First-principles data

compound, space group, case, functional, remark, result
MoO10TiV2, P4, "N at the O position (N(O)) (next to 1 Ti), substituted fraction x = 1/20", mBJ, "doubtful: the moment doesn't fit the electron count, so bands are partly filled on this k-mesh", total magnetic moment per cell 1.748 Bohr magnetons; max. atomic spin moment m_s 1.168 Bohr magnetons
ordered W0.5Mo0.5S2, P-6m2, "Re at the Mo position (ReMo), substituted fraction x = 1/4", DFT (LDA), doubtful, total magnetic moment per cell 0.013 Bohr magnetons; max. atomic spin moment m_s 0.005 Bohr magnetons
CsNiCl3, P63/mmc, "Cu substituting for Ni, 25% Cu", LAK, -, total magnetic moment per cell 7 Bohr magnetons; max. atomic spin moment m_s 1.606 Bohr magnetons
alpha-silicon nitride, P31c, "S at the N position (SN) (site 4 of 4), substituted fraction x = 1/16", PBE+D3(BJ), "doubtful: the moment doesn't fit the electron count, so bands are partly filled on this k-mesh", total magnetic moment per cell 0.889 Bohr magnetons; max. atomic spin moment m_s 0.195 Bohr magnetons
AlGaO3, R3, "neutral missing Ga atom (VGa) (6-fold site), supercell of 40 atoms", DFT (LDA), -, total magnetic moment per cell 3 Bohr magnetons; max. atomic spin moment m_s 0.323 Bohr magnetons
ordered Al1.5Ga0.5O3, R3, "Zn at the Al position (ZnAl) (site 2 of 3), substituted fraction x = 1/12", vdW-DF-cx, -, total magnetic moment per cell 1 Bohr magnetons; max. atomic spin moment m_s 0.104 Bohr magnetons
PbTe, I4/mmm, "neutral Pb vacancy, under +1% of biaxial strain in the (001) plane, 32-atom cell", DFT (PBEsol), doubtful, total magnetic moment per cell 0.449 Bohr magnetons; max. atomic spin moment m_s 0.041 Bohr magnetons
cubic perovskite potassium magnesium fluoride, Pm-3m, "Cu at the Mg position (CuMg), substituted fraction x = 1/7", DFT (PBE), -, total magnetic moment per cell 1 Bohr magnetons; max. atomic spin moment m_s 0.760 Bohr magnetons
chalcopyrite BCuS2, -, "Cl at the S position (ClS), substituted fraction x = 1/16", PBE+D3, doubtful, total magnetic moment per cell 0.334 Bohr magnetons; max. atomic spin moment m_s 0.114 Bohr magnetons
Cd6SSe5, R3, "neutral missing Cd atom (VCd) (site 4 of 4), supercell of 24 atoms", DFT (LDA), doubtful, total magnetic moment per cell 0.465 Bohr magnetons; max. atomic spin moment m_s 0.067 Bohr magnetons
AsGaInP, P3m1, "Si at the As position (SiAs) (next to 1 Ga and 3 In), substituted fraction x = 1/8", DFT (LDA), "doubtful: the moment doesn't fit the electron count, so bands are partly filled on this k-mesh", total magnetic moment per cell 0.596 Bohr magnetons; max. atomic spin moment m_s 0.192 Bohr magnetons
β-MnO2, P42/mnm, "Sn substituting for Mn, 1 in 8", hybrid DFT (HSE06), -, total magnetic moment per cell 3 Bohr magnetons; max. atomic spin moment m_s 2.562 Bohr magnetons
ZnGa6SiN8, P-42m, "neutral N vacancy (next to 3 Ga and 1 Si), 32-atom cell", PBE+D3, doubtful, total magnetic moment per cell 0.359 Bohr magnetons; max. atomic spin moment m_s 0.076 Bohr magnetons
2H-SiC, P63mc, "In substituting for Si, 1 in 18", DFT (PBE), "doubtful: the moment doesn't fit the electron count, so bands are partly filled on this k-mesh", total magnetic moment per cell 0.768 Bohr magnetons; max. atomic spin moment m_s 0.071 Bohr magnetons
Ag3I4Li, P-43m, "Cd at the Li position (CdLi), substituted fraction x = 1/4", HSE03, doubtful, total magnetic moment per cell 1 Bohr magnetons
GeHfO8TiZr, I-4, "Nb at the Hf position (NbHf), substituted fraction x = 1/4", DFT (PBEsol), -, total magnetic moment per cell 1 Bohr magnetons